First-principles data

LDA gives monoclinic Fe3Co2Pt intermetallic (#10) a density of states within about 0.4 eV of the Fermi level of 1.036 states/eV per atom, a spin polarisation near the Fermi level of -52.14 % and a largest spin moment on one atom of 2.714 μB.
LAK predicts that Nb3AsP2 (Cm) has a density of states within about 0.4 eV of the Fermi level of 0.234 states/eV per atom.
r2SCAN+SOC predicts that Pb substituting for Sb in Cu2Sb (P4/nmm) (25% Pb) has a density of states within about 0.4 eV of the Fermi level of 0.297 states/eV per atom.
r2SCAN+rVV10 predicts that a neutral O interstitial in WVS2Se2 (P3m1) (24-atom cell) (remark: doubtful) has a density of states within about 0.4 eV of the Fermi level of 0.183 states/eV per atom and a spin polarisation near the Fermi level of -35.16 %.
r²SCAN gives hexagonal Zr5CuSn3 intermetallic (#193) a density of states within about 0.4 eV of the Fermi level of 0.726 states/eV per atom.
SCAN predicts that Cd substituting for Hg in potarite (PdHg) (P4/mmm) (1 in 16) has a density of states within about 0.4 eV of the Fermi level of 0.283 states/eV per atom.
LDA predicts that orthorhombic ordered NbW0.5Mo0.5Se4 (#25) has a density of states within about 0.4 eV of the Fermi level of 0.548 states/eV per atom.
rVV10 predicts that orthorhombic magnesium zirconium silicide MgZr3Si4 (#44) has a density of states within about 0.4 eV of the Fermi level of 0.374 states/eV per atom.